Relaxed structures from a DFT study of the gas-phase ligand exchange Ir(cod)Cp + Al(CH3)3 → Ir(CH3)(cod) + Al(CH3)2Cp; cod: 1,5-cyclooctadiene

They can include metastable forms and fragments. Learned potentials proposed many of the starting structures.

The products' complex (1 Al, 16 C, 26 H and 1 Ir atoms, singlet), relaxed in ωB97X-D3(BJ):
44
pbc="F F F"
Ir -0.354 0.212 0.595
C -0.732 -1.817 0.076
H -1.499 -1.867 -0.704
C -1.184 -1.567 1.396
H -2.26 -1.405 1.522
C -0.453 -2.059 2.641
H 0.071 -3 2.417
H -1.193 -2.307 3.417
C 0.525 -1.007 3.196
H 1.299 -1.488 3.822
H -0.025 -0.325 3.864
C 1.172 -0.162 2.114
H 1.548 0.81 2.458
C 1.679 -0.65 0.906
H 2.39 -0.014 0.377
C 1.753 -2.124 0.536
H 2.656 -2.285 -0.071
H 1.891 -2.724 1.448
C 0.522 -2.603 -0.251
H 0.713 -2.498 -1.329
H 0.34 -3.679 -0.078
C 0.738 2.175 0.137
H 1.758 1.97 0.465
C -0.287 2.729 0.963
H -0.318 2.667 2.054
C -1.179 3.461 0.15
H -2.097 3.942 0.492
C -0.742 3.382 -1.177
H -1.246 3.821 -2.041
C 0.426 2.587 -1.233
H 1.171 2.632 -2.035
Al 0.101 0.48 -1.805
C -2.25 0.656 -0.139
H -2.792 0.982 0.771
H -2.793 -0.21 -0.551
H -2.341 1.487 -0.853
C -1.258 0.112 -3.172
H -2.162 0.735 -3.093
H -1.588 -0.941 -3.121
H -0.831 0.258 -4.18
C 1.925 -0.02 -2.381
H 2.734 0.402 -1.762
H 2.076 0.362 -3.408
H 2.092 -1.109 -2.435
